Relaxed structures from a DFT study of these cases:
- N on Si's site with added H near the interface of nitrided SiO2 on Si(001)
- N on Si's site near the interface of nitrided SiO2 on Si(001)

They can include metastable forms and reference structures, such as a clean host or a free molecule. Learned potentials proposed many of the starting structures, and made any amorphous part.

A periodic cell (H5N10O79Si168, net moment 1 μB), relaxed in r2SCAN:
262
Lattice="12.1738 0 0 0 12.1738 0 0.1774 0.0424 29.7856" pbc="T T T"
O 0.76 5.754 0.151
O 4.87 9.83 0.171
O 7.225 2.566 0.322
Si 10.698 11.713 0.341
Si 1.617 0.275 0.38
Si 8.771 3.036 0.561
Si 4.05 5.366 0.571
Si 10.778 7.856 0.603
Si 6.366 10.355 0.616
Si 5.789 1.896 0.684
O 1.309 3.394 0.658
Si 8.499 6.97 0.734
Si 3.425 9.259 0.728
Si 0.085 6.321 1.577
Si 9.802 1.248 1.745
Si 1.424 2.192 1.764
Si 10.95 9.856 1.809
Si 4.868 3.647 1.923
Si 8.62 4.943 1.902
Si 3.77 7.275 1.89
Si 7.359 8.626 1.902
Si 6.112 0.017 2.02
Si 2.431 10.916 1.976
Si 11.655 1.822 3.115
Si 10.568 5.419 3.107
Si 1.852 6.734 3.138
Si 8.04 0.597 3.23
Si 6.751 4.299 3.223
Si 0.605 10.277 3.249
Si 3.093 2.947 3.269
Si 5.575 7.9 3.254
Si 9.176 9.263 3.251
Si 4.255 11.614 3.319
Si 11.066 3.627 4.538
Si 2.442 4.862 4.501
Si 9.866 7.308 4.461
Si 0.048 12.172 4.538
Si 7.392 2.446 4.559
Si 6.164 6.088 4.618
Si 1.265 8.486 4.598
Si 4.923 9.734 4.595
Si 3.715 1.22 4.704
Si 8.592 11.005 4.672
Si 9.223 3.058 5.914
Si 0.673 4.255 5.927
Si 4.286 5.463 5.895
Si 8.041 6.703 5.893
Si 11.616 7.896 5.932
Si 3.104 9.107 5.942
Si 1.85 0.589 5.961
Si 5.588 1.817 5.975
Si 6.753 10.348 5.974
Si 10.443 11.589 5.973
Si 9.82 1.242 7.304
Si 1.272 2.437 7.295
Si 4.938 3.66 7.282
Si 8.623 4.893 7.286
Si 0.062 6.081 7.294
Si 3.71 7.276 7.294
Si 7.41 8.505 7.305
Si 11.032 9.728 7.3
Si 2.488 10.93 7.3
Si 6.147 12.152 7.349
Si 3.113 3.023 8.633
Si 6.769 4.289 8.632
Si 5.552 7.886 8.646
Si 8.002 0.598 8.658
Si 11.636 1.851 8.673
Si 10.431 5.502 8.678
Si 1.889 6.679 8.664
Si 9.236 9.107 8.694
Si 0.679 10.321 8.661
Si 4.301 11.514 8.691
Si 3.699 1.198 9.999
Si 7.396 2.452 9.97
Si 11.058 3.693 10.023
Si 2.538 4.85 10.005
Si 6.182 6.098 10.036
Si 1.266 8.501 10.034
Si 8.584 10.935 10.02
Si 0.069 12.163 9.987
Si 9.868 7.298 10.113
Si 4.875 9.654 10.066
Si 5.558 1.826 11.289
Si 9.219 3.092 11.334
Si 6.728 10.307 11.349
Si 10.43 11.547 11.344
Si 1.883 0.565 11.368
Si 0.729 4.263 11.383
Si 4.347 5.492 11.39
Si 7.997 6.706 11.423
Si 11.725 7.885 11.52
Si 3.027 9.013 11.488
Si 9.858 1.252 12.621
Si 6.101 12.166 12.628
Si 1.354 2.421 12.708
Si 5.047 3.652 12.665
Si 8.703 4.898 12.765
Si 7.256 8.503 12.769
Si 10.982 9.761 12.783
Si 2.41 10.907 12.767
Si 0.427 6.074 12.873
Si 3.456 7.105 12.902
N 2.029 6.284 13.726
Si 7.974 0.663 13.852
Si 11.658 1.858 14.03
Si 3.223 3.098 14.004
Si 4.269 11.58 14.016
Si 6.831 4.273 14.106
Si 10.594 5.485 14.128
Si 9.111 9.171 14.104
Si 5.409 7.914 14.199
Si 0.571 10.426 14.215
Si 2.458 5.08 15.039
Si 8.534 11.139 15.311
Si 3.774 1.257 15.36
Si 7.419 2.369 15.352
Si 9.799 7.3 15.375
Si 12.179 0.132 15.549
Si 11.03 3.597 15.483
Si 6.144 6.041 15.502
Si 4.932 9.905 15.525
Si 1.068 8.756 15.759
Si 5.762 1.293 16.613
Si 0.895 4.021 16.557
Si 4.074 5.928 16.607
Si 10.108 0.033 16.708
Si 1.882 1.02 16.716
Si 9.361 2.432 16.674
Si 7.918 6.984 16.704
Si 6.613 11.233 16.679
Si 3.148 8.998 16.799
Si 11.286 8.156 16.941
O 3.688 7.464 16.99
O 7.241 8.502 16.999
H 10.592 9.472 17.044
O 1.529 2.593 17.114
O 0.777 5.017 17.848
O 2.275 0.107 18.033
H 5.58 1.851 17.979
O 9.008 3.233 18.107
O 4.038 5.192 18.075
N 7.176 10.817 18.344
N 9.954 11.396 18.269
N 3.008 9.591 18.445
O 0.401 10.544 18.415
Si 7.025 9.115 18.505
Si 1.943 10.894 18.826
Si 8.39 6.705 18.998
O 5.551 8.752 19.022
Si 8.451 11.686 19.103
Si 11.183 10.62 19.238
O 8.156 1.111 19.292
Si 11.148 7.502 19.258
Si 0.808 5.256 19.449
O 8.117 8.296 19.403
Si 8.353 2.712 19.501
O 7.11 5.86 19.488
Si 3.737 5.618 19.625
Si 4.046 8.777 19.587
N 9.915 6.228 19.673
O 0.386 6.811 19.712
O 6.876 3.307 19.858
O 3.657 7.222 19.856
O 2.289 4.999 20.035
O 11.836 4.334 20.136
N 10.947 9.052 20.077
O 1.97 11.106 20.427
O 11.313 11.728 20.436
Si 6.5 4.759 20.488
O 4.898 4.951 20.545
O 8.729 11.162 20.618
Si 10.354 4.798 20.655
N 9.364 3.312 20.79
O 4.016 9.621 20.977
Si 10.045 11.685 21.447
Si 2.905 10.6 21.644
Si 10.71 9.032 21.812
O 7.282 5.026 21.889
O 9.77 0.908 22.108
O 10.546 5.329 22.196
Si 9.274 2.42 22.308
O 9.41 8.185 22.263
O 3.484 11.95 22.314
O 10.436 10.508 22.457
O 12.014 8.488 22.608
O 2.135 9.736 22.758
O 7.813 2.267 23.039
O 5.846 0.502 23.109
O 10.358 3.019 23.329
Si 7.022 5.648 23.359
Si 11.001 4.485 23.507
O 5.428 5.498 23.463
O 7.39 7.219 23.529
Si 4.306 0.319 23.578
O 0.432 4.403 23.604
Si 0.936 9.114 23.624
Si 8.703 8.164 23.733
Si 6.985 1.238 24.001
O 2.889 5.238 24.024
O 3.855 1.775 24.171
O 8.36 9.651 24.312
O 7.802 4.783 24.491
O 7.94 0.093 24.575
Si 4.367 5.424 24.648
O 1.432 7.908 24.581
O 0.369 10.267 24.592
Si 1.564 4.63 24.724
H 9.602 7.518 24.682
O 4.141 11.396 24.759
O 10.377 5.055 24.881
O 10.285 11.428 25.108
Si 8.724 10.994 25.162
O 6.186 1.959 25.257
Si 4.628 2.459 25.455
O 4.659 4.081 25.51
O 4.531 6.787 25.5
O 1.877 3.291 25.566
Si 8.979 4.648 25.607
Si 11.662 10.912 25.767
O 1.063 5.649 25.851
Si 0.886 7.226 25.945
O 5.353 9.388 25.901
O 9.063 3.154 26.236
O 11.491 7.463 26.208
Si 4.35 10.649 26.16
Si 5.262 7.861 26.471
O 0.35 12.061 26.5
O 2.972 9.999 26.733
O 8.345 10.762 26.715
O 8.711 5.662 26.815
O 6.74 7.368 26.818
N 3.773 2.041 26.915
O 11.27 9.886 26.948
Si 2.291 2.931 27.092
O 1.69 7.769 27.225
O 9.216 8.2 27.273
Si 10.816 8.4 27.333
O 4.854 11.742 27.263
O 10.8 1.504 27.486
Si 8.153 7.004 27.487
Si 9.393 2.278 27.573
H 7.266 1.35 27.742
Si 2.858 8.724 27.74
Si 12.241 0.849 27.776
N 8.231 1.056 27.831
O 1.157 2.021 27.758
O 4.287 7.942 27.766
Si 4.209 0.839 28.062
O 2.344 4.246 28.063
Si 8.436 11.558 28.124
O 9.522 3.319 28.83
O 11.354 8.051 28.803
O 9.857 11.341 28.901
O 2.945 0.399 28.979
O 5.343 1.47 29.028
O 7.292 10.867 29.037
O 7.958 6.752 29.059
H 5.136 5.607 29.196
O 2.557 9.16 29.253
N 0.211 0.101 29.355
Si 2.106 4.688 29.623

A periodic cell (H5N10O79Si168, charge -1), relaxed in r2SCAN:
262
Lattice="12.1738 0 0 0 12.1738 0 0.1774 0.0424 29.7856" pbc="T T T"
O 0.749 5.766 0.138
O 4.863 9.855 0.173
O 7.211 2.6 0.303
Si 10.698 11.724 0.34
Si 1.614 0.295 0.375
Si 8.762 3.051 0.562
O 1.292 3.403 0.636
Si 4.032 5.389 0.564
Si 10.769 7.887 0.608
Si 6.363 10.37 0.616
Si 5.778 1.921 0.667
Si 8.491 7.001 0.743
Si 3.417 9.286 0.732
Si 0.077 6.344 1.567
Si 9.789 1.266 1.745
Si 1.405 2.217 1.762
Si 10.944 9.884 1.825
Si 4.854 3.671 1.915
Si 8.611 4.968 1.897
Si 3.758 7.3 1.889
Si 7.351 8.655 1.919
Si 6.104 0.047 2.008
Si 2.422 10.946 1.978
Si 11.634 1.863 3.12
Si 10.555 5.457 3.109
Si 1.837 6.771 3.138
Si 8.022 0.633 3.236
Si 6.737 4.337 3.217
Si 3.074 2.987 3.264
Si 5.559 7.933 3.262
Si 9.165 9.304 3.27
Si 0.595 10.322 3.264
Si 4.243 11.657 3.316
Si 2.426 4.901 4.506
Si 9.852 7.344 4.472
Si 0.031 0.049 4.551
Si 7.378 2.493 4.56
Si 11.043 3.672 4.553
Si 6.15 6.122 4.625
Si 1.252 8.524 4.605
Si 4.902 9.777 4.593
Si 3.699 1.267 4.705
Si 8.578 11.052 4.689
Si 9.193 3.112 5.937
Si 0.655 4.304 5.938
Si 4.268 5.511 5.905
Si 8.025 6.739 5.908
Si 11.599 7.941 5.942
Si 1.833 0.649 5.973
Si 5.569 1.885 5.974
Si 3.087 9.154 5.951
Si 6.726 10.394 5.976
Si 10.426 11.656 5.996
Si 6.14 0.048 7.332
Si 9.815 1.317 7.344
Si 1.259 2.498 7.321
Si 4.916 3.718 7.307
Si 8.585 4.938 7.331
Si 12.214 6.127 7.311
Si 3.688 7.322 7.307
Si 7.377 8.546 7.302
Si 11.011 9.782 7.304
Si 2.47 10.985 7.302
Si 7.978 0.663 8.67
Si 11.634 1.944 8.727
Si 3.092 3.101 8.669
Si 6.716 4.357 8.697
Si 10.411 5.544 8.703
Si 1.864 6.737 8.684
Si 5.531 7.926 8.663
Si 9.194 9.168 8.68
Si 0.658 10.378 8.665
Si 4.295 11.605 8.662
Si 12.231 0.049 9.999
Si 3.69 1.265 10.004
Si 7.374 2.503 10.006
Si 1.235 8.561 10.044
Si 4.887 9.755 10.008
Si 8.565 10.995 10.022
Si 11.09 3.797 10.121
Si 2.509 4.926 10.059
Si 6.085 6.16 10.133
Si 9.801 7.357 10.084
Si 5.525 1.89 11.329
Si 10.409 11.605 11.347
Si 1.868 0.661 11.369
Si 9.217 3.136 11.356
Si 7.966 6.739 11.441
Si 3.052 9.165 11.399
Si 6.713 10.359 11.351
Si 0.763 4.425 11.543
Si 4.216 5.604 11.545
Si 11.635 7.938 11.473
Si 9.853 1.291 12.646
Si 6.066 0.025 12.65
Si 4.99 3.703 12.727
Si 2.397 10.987 12.732
Si 1.363 2.484 12.752
Si 8.701 4.926 12.785
Si 7.237 8.543 12.774
Si 10.951 9.8 12.755
Si 0.386 6.331 12.99
Si 3.352 7.425 12.963
N 1.702 7.369 13.751
Si 7.959 0.672 13.855
Si 4.257 11.528 14.047
Si 11.681 1.835 14.058
Si 3.225 3.04 14.099
Si 6.832 4.274 14.112
Si 9.106 9.173 14.099
Si 10.602 5.476 14.159
Si 5.412 7.93 14.219
Si 0.585 10.376 14.161
Si 1.293 8.383 15.217
Si 2.407 4.832 15.267
Si 8.519 11.133 15.299
Si 3.774 1.19 15.39
Si 7.415 2.367 15.366
Si 9.771 7.282 15.373
Si 12.203 0.044 15.535
Si 11.102 3.577 15.531
Si 6.101 6.01 15.5
Si 4.954 9.865 15.563
Si 5.763 1.277 16.628
Si 9.386 2.415 16.652
Si 0.972 3.798 16.725
Si 4.059 5.703 16.663
Si 7.898 6.947 16.696
Si 11.514 7.983 16.743
Si 3.181 8.784 16.712
Si 6.614 11.22 16.691
Si 10.119 12.169 16.673
Si 1.892 0.881 16.753
H 11.113 9.417 16.769
O 3.714 7.278 17.02
O 7.263 8.483 16.987
O 1.388 2.323 17.365
H 5.592 1.824 18
O 0.784 4.83 17.984
O 2.388 12.084 17.987
O 9.028 3.202 18.1
O 4.163 5.082 18.191
N 9.955 11.292 18.208
O 0.414 10.477 18.334
N 2.947 9.386 18.371
N 7.174 10.78 18.356
Si 7.031 9.074 18.492
Si 1.96 10.734 18.771
Si 8.417 6.662 18.987
O 5.546 8.695 18.969
Si 8.479 11.629 19.076
Si 11.238 7.431 19.165
Si 11.204 10.557 19.165
O 8.223 1.062 19.28
O 8.116 8.25 19.398
Si 8.393 2.667 19.49
Si 0.863 5.18 19.548
O 7.178 5.795 19.547
Si 4.043 8.669 19.533
N 9.97 6.185 19.626
Si 3.802 5.526 19.707
O 0.45 6.754 19.716
O 6.914 3.241 19.884
O 3.714 7.131 19.913
N 10.992 8.986 19.997
O 2.347 4.932 20.135
O 11.889 4.319 20.305
O 11.342 11.685 20.35
O 1.961 10.971 20.376
Si 6.555 4.689 20.53
O 4.958 4.88 20.65
O 8.77 11.12 20.598
Si 10.368 4.785 20.673
N 9.399 3.277 20.782
O 4.027 9.56 20.904
Si 10.102 11.65 21.393
Si 2.92 10.52 21.594
Si 10.754 8.984 21.734
O 7.324 4.945 21.943
O 9.844 0.87 22.081
O 10.465 5.33 22.226
O 9.436 8.174 22.205
Si 9.318 2.375 22.288
O 3.492 11.88 22.266
O 10.514 10.466 22.388
O 12.045 8.441 22.561
O 2.173 9.674 22.743
O 7.854 2.203 23.015
O 5.843 0.477 23.061
O 10.378 2.994 23.328
Si 7.044 5.626 23.378
Si 4.303 0.278 23.527
Si 10.97 4.481 23.515
O 5.442 5.56 23.463
O 7.47 7.182 23.534
O 0.406 4.447 23.609
Si 0.944 9.086 23.591
Si 8.774 8.145 23.693
Si 6.985 1.2 23.963
O 2.886 5.244 23.994
O 3.84 1.731 24.126
O 8.407 9.62 24.295
O 7.761 4.751 24.543
O 0.373 10.261 24.539
O 7.91 0.043 24.561
Si 4.363 5.424 24.625
H 9.712 7.523 24.62
O 1.412 7.9 24.588
Si 1.563 4.643 24.707
O 4.155 11.372 24.729
O 10.347 5.027 24.901
Si 8.738 10.972 25.142
O 10.291 11.435 25.066
O 6.174 1.931 25.207
Si 4.615 2.431 25.402
O 4.655 4.054 25.443
O 1.877 3.293 25.535
O 4.501 6.764 25.525
Si 8.955 4.623 25.637
Si 11.666 10.902 25.718
O 1.103 5.647 25.866
O 5.349 9.373 25.897
Si 0.889 7.219 25.959
Si 4.352 10.643 26.141
O 11.491 7.414 26.237
O 9.045 3.128 26.253
Si 5.248 7.847 26.475
O 0.349 12.039 26.48
O 2.97 10.002 26.718
O 8.375 10.752 26.704
O 6.725 7.345 26.814
N 3.768 2.035 26.877
O 8.696 5.636 26.851
O 11.258 9.863 26.882
Si 2.286 2.928 27.063
O 1.682 7.786 27.235
O 9.205 8.184 27.237
O 4.846 11.743 27.244
Si 10.803 8.393 27.317
O 10.793 1.478 27.472
Si 8.14 6.998 27.489
Si 9.39 2.256 27.585
O 1.147 2.014 27.715
Si 2.854 8.741 27.741
Si 12.24 0.833 27.754
H 7.262 1.334 27.795
O 4.279 7.952 27.774
N 8.229 1.038 27.853
Si 4.205 0.848 28.04
O 2.341 4.234 28.049
Si 8.445 11.538 28.12
O 9.535 3.303 28.834
O 11.327 8.102 28.804
O 9.865 11.323 28.898
O 2.943 0.426 28.97
O 5.341 1.487 29.004
O 7.295 10.845 29.025
O 7.945 6.794 29.066
H 5.117 5.632 29.188
O 2.554 9.194 29.249
N 0.211 0.108 29.343
Si 2.094 4.697 29.606

A periodic cell (H5N10O79Si168, charge -1), relaxed in r2SCAN:
262
Lattice="12.1738 0 0 0 12.1738 0 0.1774 0.0424 29.7856" pbc="T T T"
O 0.759 5.751 0.152
O 4.871 9.828 0.169
O 7.226 2.563 0.319
Si 10.697 11.713 0.343
Si 1.618 0.274 0.382
Si 8.771 3.035 0.563
Si 4.051 5.364 0.576
Si 10.778 7.855 0.604
Si 6.367 10.353 0.618
Si 5.79 1.894 0.687
O 1.31 3.391 0.658
Si 8.5 6.968 0.735
Si 3.426 9.258 0.729
Si 0.086 6.321 1.581
Si 9.804 1.247 1.746
Si 1.428 2.189 1.767
Si 10.951 9.855 1.81
Si 4.871 3.645 1.927
Si 8.622 4.941 1.905
Si 3.771 7.275 1.893
Si 7.359 8.624 1.904
Si 6.114 0.016 2.021
Si 2.433 10.915 1.977
Si 11.659 1.818 3.117
Si 10.572 5.416 3.11
Si 1.854 6.732 3.142
Si 8.042 0.596 3.233
Si 6.755 4.297 3.227
Si 3.097 2.944 3.273
Si 5.576 7.898 3.259
Si 9.177 9.26 3.253
Si 0.607 10.275 3.251
Si 4.257 11.611 3.322
Si 11.073 3.624 4.54
Si 2.446 4.859 4.507
Si 9.871 7.307 4.464
Si 0.051 12.169 4.542
Si 7.396 2.444 4.564
Si 6.168 6.086 4.623
Si 1.269 8.485 4.603
Si 4.926 9.733 4.6
Si 3.719 1.217 4.709
Si 8.595 11.003 4.675
Si 9.231 3.054 5.916
Si 0.678 4.252 5.933
Si 4.29 5.46 5.902
Si 8.046 6.702 5.898
Si 11.62 7.894 5.938
Si 3.107 9.105 5.948
Si 1.854 0.586 5.966
Si 5.593 1.813 5.981
Si 6.757 10.347 5.98
Si 10.446 11.584 5.976
Si 9.825 1.238 7.308
Si 1.276 2.433 7.301
Si 4.942 3.654 7.289
Si 8.635 4.89 7.286
Si 0.068 6.079 7.3
Si 3.715 7.273 7.3
Si 7.417 8.505 7.311
Si 11.039 9.727 7.307
Si 2.492 10.927 7.308
Si 6.153 12.15 7.36
Si 3.116 3.016 8.642
Si 6.784 4.283 8.627
Si 8.011 0.595 8.669
Si 11.639 1.843 8.678
Si 10.439 5.501 8.687
Si 1.894 6.676 8.671
Si 5.559 7.885 8.651
Si 9.243 9.104 8.704
Si 0.685 10.319 8.672
Si 4.305 11.511 8.7
Si 3.697 1.191 10.014
Si 7.404 2.452 9.978
Si 11.065 3.686 10.025
Si 2.542 4.845 10.011
Si 6.204 6.091 10.028
Si 1.272 8.498 10.044
Si 8.597 10.933 10.033
Si 0.075 12.162 10.002
Si 9.884 7.3 10.126
Si 4.878 9.651 10.076
Si 5.562 1.825 11.294
Si 9.226 3.098 11.343
Si 1.884 0.555 11.395
Si 0.728 4.263 11.388
Si 4.371 5.486 11.371
Si 8.007 6.708 11.427
Si 6.736 10.303 11.354
Si 10.443 11.54 11.366
Si 11.737 7.891 11.54
Si 3.031 9.011 11.501
Si 9.865 1.256 12.626
Si 6.103 12.163 12.629
Si 1.36 2.427 12.719
Si 5.049 3.653 12.667
Si 8.718 4.908 12.779
Si 7.265 8.503 12.777
Si 11.022 9.771 12.819
Si 2.386 10.888 12.799
Si 0.444 6.075 12.876
Si 3.482 7.084 12.875
N 2.097 6.164 13.608
Si 7.977 0.664 13.85
Si 11.662 1.859 14.039
Si 3.23 3.107 14.021
Si 4.269 11.568 14.009
Si 6.834 4.279 14.103
Si 10.609 5.516 14.143
Si 9.125 9.173 14.104
Si 5.41 7.917 14.196
Si 0.601 10.354 14.317
Si 2.462 5.101 15.036
Si 3.773 1.248 15.349
Si 7.419 2.373 15.347
Si 8.533 11.139 15.308
Si 9.813 7.326 15.406
Si 12.181 0.12 15.544
Si 11.035 3.611 15.477
Si 6.138 6.042 15.502
Si 4.899 9.895 15.528
Si 1.117 8.47 15.608
Si 0.904 4.033 16.547
Si 5.759 1.287 16.599
Si 4.068 5.958 16.613
Si 10.108 0.046 16.7
Si 1.876 1.024 16.707
Si 9.364 2.441 16.664
Si 7.912 6.995 16.694
Si 6.599 11.223 16.661
Si 3.071 8.977 16.772
Si 11.343 8.207 16.925
O 3.761 7.497 17.045
O 7.217 8.504 17.001
O 1.535 2.601 17.103
H 10.611 9.498 17.084
O 0.779 5.012 17.852
O 2.276 0.121 18.031
H 5.579 1.844 17.967
O 9.004 3.238 18.103
O 4.022 5.193 18.073
N 7.166 10.824 18.335
N 9.941 11.423 18.269
N 2.986 9.592 18.435
O 0.389 10.576 18.411
Si 7.014 9.122 18.504
Si 1.935 10.902 18.809
Si 8.388 6.716 18.983
O 5.549 8.768 19.048
Si 8.435 11.697 19.092
Si 11.151 7.513 19.224
Si 11.171 10.63 19.224
O 8.136 1.121 19.299
Si 0.803 5.262 19.448
O 8.115 8.306 19.396
Si 8.343 2.72 19.492
O 7.106 5.879 19.492
Si 3.727 5.626 19.62
Si 4.028 8.782 19.566
N 9.91 6.234 19.663
O 0.377 6.813 19.717
O 6.87 3.322 19.852
O 3.648 7.227 19.861
O 2.282 5.005 20.044
O 11.831 4.338 20.14
N 10.94 9.06 20.067
O 1.96 11.124 20.416
O 11.297 11.731 20.435
Si 6.493 4.773 20.479
O 4.891 4.96 20.544
Si 10.347 4.81 20.643
O 8.708 11.17 20.612
N 9.356 3.318 20.786
O 3.995 9.62 20.968
Si 10.027 11.686 21.437
Si 2.891 10.605 21.626
Si 10.699 9.036 21.793
O 7.274 5.028 21.887
O 9.754 0.907 22.11
O 10.536 5.334 22.192
Si 9.269 2.423 22.296
O 9.402 8.185 22.256
O 3.478 11.949 22.312
O 10.414 10.507 22.451
O 11.997 8.494 22.605
O 2.119 9.753 22.753
O 7.811 2.273 23.041
O 5.842 0.507 23.104
O 10.354 3.02 23.323
Si 7.018 5.65 23.354
Si 10.993 4.487 23.496
O 5.424 5.504 23.465
O 7.389 7.219 23.535
Si 4.302 0.318 23.57
O 0.425 4.406 23.605
Si 0.923 9.121 23.611
Si 8.703 8.166 23.725
Si 6.982 1.242 23.995
O 2.885 5.238 24.022
O 3.849 1.773 24.17
O 8.355 9.65 24.314
O 7.793 4.783 24.491
O 7.929 0.092 24.576
Si 4.362 5.424 24.647
O 1.423 7.915 24.572
O 0.358 10.268 24.593
Si 1.558 4.633 24.721
H 9.604 7.524 24.676
O 4.146 11.399 24.758
O 10.371 5.054 24.876
O 10.277 11.433 25.112
Si 8.717 10.995 25.16
O 6.182 1.96 25.255
Si 4.623 2.458 25.451
O 4.653 4.081 25.508
O 4.524 6.786 25.504
O 1.871 3.296 25.568
Si 8.975 4.647 25.601
O 1.065 5.657 25.849
Si 11.654 10.913 25.766
Si 0.883 7.234 25.937
O 5.352 9.388 25.903
O 9.06 3.155 26.236
O 11.487 7.464 26.206
Si 4.352 10.652 26.158
Si 5.259 7.86 26.472
O 0.345 12.06 26.502
O 2.973 10.005 26.734
O 8.34 10.762 26.715
O 8.71 5.661 26.812
O 6.736 7.365 26.822
N 3.77 2.042 26.913
O 11.262 9.887 26.947
Si 2.289 2.932 27.092
O 1.685 7.78 27.217
O 9.212 8.199 27.273
Si 10.812 8.4 27.332
O 4.856 11.745 27.262
O 10.8 1.508 27.488
Si 8.151 7.002 27.487
Si 9.391 2.28 27.573
H 7.265 1.35 27.737
Si 2.856 8.729 27.739
Si 12.239 0.849 27.778
N 8.23 1.056 27.829
O 1.155 2.021 27.756
O 4.283 7.943 27.766
Si 4.208 0.841 28.061
O 2.342 4.246 28.065
Si 8.435 11.558 28.123
O 9.52 3.319 28.83
O 11.352 8.049 28.801
O 9.857 11.344 28.898
O 2.944 0.398 28.977
O 5.341 1.473 29.028
O 7.293 10.867 29.038
O 7.959 6.748 29.058
H 5.132 5.605 29.197
O 2.557 9.161 29.253
N 0.212 0.101 29.355
Si 2.107 4.687 29.627
